Computed values

| Crystal | Symmetry | Theory | Remark | Magnetization M [μB/atom] |
|---|---|---|---|---|
| CsCl-type RuSi | Pm-3m | PBE | - | 0.00 |
| CuAlP4 | P43 | r2SCAN | - | 0.00 |
| Na<sub>23</sub>Ba<sub>6</sub>B<sub>30</sub> | P4/mmm | r2SCAN | - | 0.00 |
| Cs<sub>2</sub>KSbF<sub>6</sub> | R3m | r2SCAN | - | 0.00 |
| K2Au3TlSb2 | R3m | PBEsol | - | 0.00 |
| YThPt<sub>2</sub>Ge<sub>4</sub> | Immm | r2SCAN | - | 0.00 |
| Sm<sub>2</sub>CoAlO<sub>6</sub> | R-3 | r²SCAN+U | 4f moments left out | 0.00 |
| LiScCoSn | F-43m | r2SCAN | - | 0.00 |
| YPd<sub>2</sub>Be<sub>3</sub> | R-3m | PBEsol | - | 0.00 |
| Ca<sub>2</sub>Mo<sub>3</sub>N<sub>7</sub> | P-42<sub>1</sub>m | r2SCAN | the magnetic order is undecided | 0.07 |
| BaCu<sub>2</sub> | P6/mmm | r2SCAN | - | 0.00 |
| Y<sub>2</sub>O<sub>3</sub> | R-3c | r2SCAN | - | 0.00 |